Computed values

Compound & Symmetry & Functional & Result \\
\hline
ZrRuRhGa & F-43m & r2SCAN & D(E) averaged from about 0.2 eV below to about 0.2 eV above EF 0.086 states/eV per atom \\
Ba2GeO4 & Fddd & SCAN+rVV10 & mean atomic volume 18 Å³ per atom \\
trigonal WSSe & P3m1 & r²SCAN+D3(BJ) & lowest zone-centre optic mode frequency (negative when imaginary) 16.25 cm-1 \\
rhombohedral Be2Hg2CdTe5 & R3m & PBEsol & formation energy per atom -0.2 eV per atom \\